Calculations on La₂Rh₂Ag (P2/m, no. 10) (+1.2% biaxial strain in the (001) plane) with r²SCAN yield a longest La–neighbour distance in the first coordination sphere of 2.891 Å and a perpendicular strain ε⊥ along the (001) normal of -0.973 %.
Calculations on LaAuS2 (P21/m) (+2.4% uniaxial strain along [100]) with PBEsol yield a longest La–neighbour distance in the first coordination sphere of 2.894 Å and an average Poisson strain of -0.649 %.
Calculations on Ba2LaNbO6 (C2/m) (+2% uniaxial strain along [100]) with HSE06 yield a longest La–neighbour distance in the first coordination sphere of 2.417 Å and an average Poisson strain of -0.565 %.
With PBEsol, we obtain for LaMn₂Ge₂N (Cmmm, no. 65) (-2% biaxial strain in the (001) plane) a longest La–neighbour distance in the first coordination sphere of 3.417 Å and a perpendicular strain ε⊥ along the (001) normal of 1.502 %.
Calculations on La₂AuAg₃ (Pmm2, no. 25) (at 2 GPa) with r²SCAN yield a longest La–neighbour distance in the first coordination sphere of 3.621 Å and a volume change of -3.199 %.
With r²SCAN, we obtain for lanthanum diselenide (Immm, no. 71) (+2.25% biaxial strain in the (010) plane) a longest La–neighbour distance in the first coordination sphere of 3.313 Å and a perpendicular strain ε⊥ along the (010) normal of -1.484 %.
Calculations on Ba₂LaBiO₆ (C2/m, no. 12) (-3% uniaxial strain along [010]) with HSE06 yield a longest La–neighbour distance in the first coordination sphere of 2.392 Å and an average Poisson strain of 0.873 %.
With r²SCAN, we obtain for La₃YBi₄ (Cmmm, no. 65) a longest La–neighbour distance in the first coordination sphere of 3.346 Å.
With HSE06, we obtain for LaAlSeS (Pm, no. 6) (-0.8% biaxial strain in the (001) plane) a longest La–neighbour distance in the first coordination sphere of 3.223 Å.
With HSE06, we obtain for KLa₂NbO₆ (C2/m, no. 12) (-1.5% biaxial strain in the (010) plane) a longest La–neighbour distance in the first coordination sphere of 2.607 Å and a perpendicular strain ε⊥ along the (010) normal of 0.796 %.
With r²SCAN, we obtain for orthorhombic lanthanum orthotantalate (+2% uniaxial strain along [010]) a longest La–neighbour distance in the first coordination sphere of 3.018 Å and an average Poisson strain of -0.368 %.